First-principles data

Task: estimate the mBEEF result for a neutral lithium vacancy (site 1 of 2) in Cs2Li3GaO4 in No. 72 (periodic cell with 40 atoms).
Answer: net spin moment of the cell 1 μB and largest spin moment on one atom 0.099 μB